First-principles data

Crystal  Symmetry  Case  Theory  Remark  Result  measured
ZrSnSe4  -  2D slab, on the lattice of ZrSnS4  WC+SOC  -  density of states within about 0.2 eV of the Fermi level 0.193 states/eV per atom  -
Zr3C2  R3m, #160  -  LDA  doubtful  density of states within about 0.2 eV of the Fermi level 0.382 states/eV per atom  -
L12 Fe3Pt  -  -  revPBE  -  density of states within about 0.2 eV of the Fermi level 1.124 states/eV per atom; mean Fermi velocity 3.036 10⁵ m/s; spin polarisation near the Fermi level -69.57 %; largest spin moment on one atom 2.781 μB  ordered moment = 2.7 μB (Cu3Au type, for Fe, 4.2 K, atomically ordered)
W3Co2Ni  P-3m1, #164  -  PBE  -  density of states within about 0.2 eV of the Fermi level 0.948 states/eV per atom  -
W3Ge2Si4  Fmm2  -0.8% biaxial strain in the (010) plane  TPSS  doubtful  density of states within about 0.2 eV of the Fermi level 0.102 states/eV per atom  -
PbCdH4  P4/mmm, #123  at 8 GPa  PBEsol  -  density of states within about 0.2 eV of the Fermi level 0.096 states/eV per atom  -
ScNbSn4  F222, #22  +3% biaxial strain in the (010) plane, other dimensions held  PBEsol  -  density of states within about 0.2 eV of the Fermi level 0.485 states/eV per atom; energy relative to the unstrained cell 28.90 meV/atom; mean in-plane stress, positive in tension 6.965 GPa  -
InCuOTe  Pmm2  -  WC  -  density of states within about 0.2 eV of the Fermi level 0.309 states/eV per atom; mean Fermi velocity 4.168 10⁵ m/s  -
RuTi  Pm-3m, #221  on the lattice of RuZr  PBE+SOC  -  density of states within about 0.2 eV of the Fermi level 0.287 states/eV per atom; mean Fermi velocity 5.168 10⁵ m/s  -
Mn2Fe3Ni5  P2/m, #10  +3% biaxial strain in the (001) plane  PBE  -  density of states within about 0.2 eV of the Fermi level 0.738 states/eV per atom; spin polarisation near the Fermi level -48.15 %; largest spin moment on one atom 3.404 μB; energy relative to the unstrained cell 15.19 meV/atom; mean in-plane stress, positive in tension 6.254 GPa  -
HfSi2C2Sn  Imm2  -  PBE  -  density of states within about 0.2 eV of the Fermi level 0.193 states/eV per atom  -
Fe2Co3Pt3  Fmmm, #69  on the lattice of Fe2Co3Ni3  PBEsol  -  density of states within about 0.2 eV of the Fermi level 1.054 states/eV per atom; largest spin moment on one atom 2.413 μB  -
Ti4HgPbC2  P-6m2, #187  +1% biaxial strain in the (11-20) plane  r2SCAN+rVV10  -  density of states within about 0.2 eV of the Fermi level 0.358 states/eV per atom  -
BiTe (bismuth monotelluride)  Fm-3m, #225  +1.5% biaxial strain in the (110) plane, other dimensions held  PW91  -  density of states within about 0.2 eV of the Fermi level 0.862 states/eV per atom  -
Mn2ZnS3  Immm  -  SCAN  not the ground state  density of states within about 0.2 eV of the Fermi level 0.167 states/eV per atom; spin polarisation near the Fermi level 24.37 %; largest spin moment on one atom 4.386 μB  -
antiperovskite La3InC  -  -  revPBE  -  density of states within about 0.2 eV of the Fermi level 0.707 states/eV per atom  -
Ru5Pt3  P-6m2, #187  +1% biaxial strain in the (0001) plane  r²SCAN  -  density of states within about 0.2 eV of the Fermi level 1.110 states/eV per atom; energy relative to the unstrained cell 4.856 meV/atom; mean in-plane stress, positive in tension 5.284 GPa  -
AuZn2Ga2  Ccc2, #37  on the lattice of AuZn2Sn2  PBE  doubtful: a control may not isolate what it is meant to, or may not be quite as described  density of states within about 0.2 eV of the Fermi level 0.461 states/eV per atom  -
YPd2Sb2  P4/nmm, #129  -  r²SCAN  -  density of states within about 0.2 eV of the Fermi level 0.466 states/eV per atom  -
Ir2Cu  I4/mcm, #140  on the lattice of Al2Cu  rev-vdW-DF2  -  density of states within about 0.2 eV of the Fermi level 1.670 states/eV per atom  -
ScHf2Nb  Pmm2, #25  -  PBEsol  -  density of states within about 0.2 eV of the Fermi level 0.934 states/eV per atom; mean Fermi velocity 2.915 10⁵ m/s  -
TiNbGe4  F222  at 20 GPa  LDA  -  density of states within about 0.2 eV of the Fermi level 0.273 states/eV per atom  -
PtCu  R-3m  on the lattice of PtAu  PBEsol  -  density of states within about 0.2 eV of the Fermi level 0.495 states/eV per atom; mean Fermi velocity 6.934 10⁵ m/s  -
MoO2Se  P4/mmm  at 10 GPa  revPBE  doubtful  density of states within about 0.2 eV of the Fermi level 0.171 states/eV per atom; mean Fermi velocity 4.750 10⁵ m/s  -
MoNiSi  F-43m, #216  -  PBEsol  -  density of states within about 0.2 eV of the Fermi level 1.041 states/eV per atom; mean Fermi velocity 1.978 10⁵ m/s; spin polarisation near the Fermi level 21.59 %; largest spin moment on one atom 0.837 μB  -
BaSrZrNbO6  F-43m, #216  -  SCAN  -  density of states within about 0.2 eV of the Fermi level 0.217 states/eV per atom  -
AgCuPdSn  F-43m, #216  on the lattice of AgCuNiSn  WC  -  density of states within about 0.2 eV of the Fermi level 0.293 states/eV per atom; mean Fermi velocity 11.19 10⁵ m/s  -
211 MAX phase Zr2AlC  -  at 3 GPa  LDA  -  density of states within about 0.2 eV of the Fermi level 0.364 states/eV per atom  -
Mg3Cu3Sb4  P-43m, #215  -  PBE  -  density of states within about 0.2 eV of the Fermi level 0.456 states/eV per atom  -
Cu2Co2AsSb  P4mm, #99  +0.75% uniaxial strain along [110]  PBEsol  -  density of states within about 0.2 eV of the Fermi level 0.837 states/eV per atom; largest spin moment on one atom 0.035 μB  -
LaGa2  P6/mmm  +1.5% biaxial strain in the (0001) plane  r²SCAN  -  density of states within about 0.2 eV of the Fermi level 0.456 states/eV per atom; mean Fermi velocity 5.202 10⁵ m/s; energy relative to the unstrained cell 5.883 meV/atom; mean in-plane stress, positive in tension 2.626 GPa  -
Co2PdFe  P21/m, #11  -  LDA  -  density of states within about 0.2 eV of the Fermi level 1.123 states/eV per atom; spin polarisation near the Fermi level -62.08 %; largest spin moment on one atom 2.487 μB  -